Simulation summary

1. AlInBi4Se8 in P2/m, +2% uniaxial strain along [100], other dimensions held: CHGNet 0.3.0 (machine-learned potential) energy relative to the unstrained cell 2.315 meV/atom, uniaxial stress, positive in tension 1.229 GPa
2. Hg₄ZnSe₂Te₃ in I4̄m2, No. 119, (001) plane strained biaxially by +1%: Stillinger-Weber (force field) energy relative to the unstrained cell 1.078 meV/atom, mean in-plane stress, positive in tension 0.569 GPa
3. elpasolite Cs2NaYBr6 in Fm-3m, +0.8% biaxial strain in the (001) plane: PBEsol energy relative to the unstrained cell 0.461 meV/atom, mean in-plane stress, positive in tension 0.313 GPa
4. 6H-ZnS, -1.5% axial strain in the [112̄0] direction: SevenNet-l3i5 (machine-learned potential) energy relative to the unstrained cell 1.176 meV/atom, uniaxial stress, positive in tension -1.237 GPa